Computed values

- B/P co-doped amorphous silica (3 B and 2 P per 14 Si, Si28B6P4O75 supercell), reaction P=O + H2 → P(H)-OH of one molecule with one P=O bond, at one 1.46 Å bond picked as typical, with the attacked P bonded to 4 O, and the double bond's O to 1 P, with the molecule beside it, before it reacts: r²SCAN+rVV10 (remark: the glass is a bond-switching model) partial charge of the attacked phosphorus from Bader analysis 3.76 e, AIM charge on the O of the double bond -1.46 e, net atomic charge of the molecule's attacking H from Bader analysis -0.03 e, transferred-H Bader charge 0.04 e